| compound | symmetry | case | observed | functional | remark | result |
|---|---|---|---|---|---|---|
| elemental silver | - | - | melting point 961 °C (99.9% pure) | DFT-PBEsol | - | mean density of states in a window of roughly ±0.2 eV centred on E_F 0.263 states/eV per atom; mean Fermi speed 14.21 10⁵ m/s; temperature of fusion (T_fus) 1210 K |
| In₂GaSc₃N₆ | #8 | - | - | DFT-PBEsol | - | directionally averaged hole effective mass (harmonic mean) 0.842 mₑ |
| LiAlW2O8 | P2 | -0.75% biaxial strain in the (100) plane | - | DFT-PBE | - | maximum first-shell bond length around oxygen 2.085 Å; lattice strain perpendicular to the (100) planes 0.539 % |
| W₄S₅Se₃ | #6 | Pm chemical order, 45% hetero-pairs | - | DFT (LDA) | doubtful: it includes the strain energy of another functional's geometry | E_form -0.87 eV atom⁻¹ |
| CuAu-ordered GaAlAs2 | P-4m2 | -1% uniaxial strain along [001] | - | PET-OMat-S (machine-learned potential) | - | volume per atom 23.6 Å³/atom |
| Y₂AlInN₄ | #160 | - | - | DFT-PBEsol | doubtful | average ε_∞ 9.260; orientationally averaged refractive index in the long-wavelength limit 3.043 |
| GeSc₂Te₄ | #166 | - | - | r²SCAN+rVV10 | - | E_form -0.98 eV atom⁻¹ |
| As2Se3 | C2/m | on the lattice of As2Te3 | unstrained As2Se3 (phase not stated): smallest direct gap 2.0 eV (single crystal, 300 K, optical absorption) | DFT-HSE06 | - | calculated lowest direct bandgap 0.880 eV |
| Sb₂SSeTe | #160 | - | - | PET-MAD-S 1.6+D3(BJ) (machine-learned potential) | - | compression modulus 29 GPa |
| nickel(II) oxide | #225 | - | - | DFT-PBE | doubtful | mean density of states in a window of roughly ±0.2 eV centred on E_F 0.945 states/eV per atom; mean Fermi speed 4.106 10⁵ m/s |
| WMo | #65 | - | - | DFT (LDA) | - | mean density of states in a window of roughly ±0.2 eV centred on E_F 0.556 states/eV per atom; mean Fermi speed 7.719 10⁵ m/s |
| Cu2NiTi3S8 | R-3m | +1.6% biaxial strain in the (0001) plane, other dimensions held | - | DFT (LDA) | - | magnetic moment 0.00 μB/atom |
| MoSbBr | #187 | under an applied pressure of 1 GPa | - | DFT (LDA) | - | mean density of states in a window of roughly ±0.2 eV centred on E_F 1.026 states/eV per atom |
| KLaO2 | R-3m | +1.2% biaxial strain in the (10-10) plane | - | PET-OMat-S+D3(BJ) (machine-learned potential) | - | lowest zone-center optical phonon frequency (negative if imaginary) 83.91 1/cm |
| gallium(III) nitride | - | +3% equibiaxial strain in (0001), other strain components zero | unstrained GaN (P63mc): band gap 3.39 eV (bulk) | GW (G₀W₀@PBE) | - | calculated energy gap 2.54 eV |
| BiYO₂Te | #107 | - | - | DFT-r2SCAN | - | electron band mass 0.22 mₑ |
| CsYV2O6 | P4/mmm | - | - | DFT-PBE | - | a 3.960 Å; unit-cell parameter c 7.622 Å; crystal density 5.832 g cm⁻³; mean nearest-neighbour distance 2.088 Å |
| BaTl₂ | #191 | - | - | SCAN | doubtful: it includes the strain energy of another functional's geometry | E_form -0.50 eV atom⁻¹ |
| β-Zr₂N₂S | - | ε_[11̄00] = +3%, uniaxial | - | DFT (LDA) | - | static k value 22.0 |
| K₂Na₂OI₂ | #139 | +3.6% shear deformation between [100] and [001] | - | SevenNet-l3i5 (machine-learned potential) | - | energy relative to the unstrained structure 0.725 meV per atom; stress in shear 0.208 GPa |
| HZO | #166 | - | - | DFT-PBE | - | electron band mass 0.91 mₑ |
| TiSnSe₄ | - | sheet | - | DFT (LDA) | doubtful | mean density of states in a window of roughly ±0.2 eV centred on E_F 0.223 states/eV per atom |
| In2Al2SbAs3 | R3m | - | - | PET-OMAD-S (machine-learned potential) | - | lowest zone-center optical phonon frequency (negative if imaginary) 35.89 1/cm |
| MgZn₃S₄ | #221 | under an applied pressure of 10 GPa | - | DFT-PBEsol | doubtful | mean density of states in a window of roughly ±0.2 eV centred on E_F 0.087 states/eV per atom |
| Mg₄AlNbO₈ | #82 | - | - | HSE06@PBE | - | calculated energy gap 5.16 eV |
| titanium orthosilicate | #65 | ε_[001] = +1%, uniaxial | - | GW (G₀W₀@PBE) | - | calculated energy gap 2.69 eV |
| Ta₅Nb₅N₁₂ | #150 | - | - | MACE-MPA-0 (machine-learned potential) | without LO-TO splitting | maximum zone-center phonon frequency (no LO-TO splitting) 633 1/cm |
| Sr₂NbInO₆ | #225 | - | - | DFT-PBE | - | E_form -2.59 eV atom⁻¹ |
| SrCuF3 | P2/m | - | - | DFT-PBE | doubtful | directionally averaged hole effective mass (harmonic mean) 3.912 mₑ |
| ScCo4Al8 | I4/mmm | -1.6% biaxial strain in the (110) plane | - | DFT-PBEsol | - | lattice strain perpendicular to the (110) planes 0.954 % |
| Cu₂AgSn | #225 | (001) in-plane biaxial strain of +0.75% | - | DFT-PBEsol | - | mean density of states in a window of roughly ±0.2 eV centred on E_F 0.216 states/eV per atom; mean Fermi speed 12.29 10⁵ m/s; energy relative to the unstrained structure 0.286 meV per atom; direction-averaged in-plane stress σ_ip (positive for tension) 0.305 GPa |
| Ru₂AsSi | #225 | - | - | SevenNet-l3i5 (machine-learned potential) | - | polycrystalline P-wave velocity 5.010 km/s; polycrystalline transverse sound velocity 1.336 km/s; elastic-constant Debye temperature T_D 190.6 K |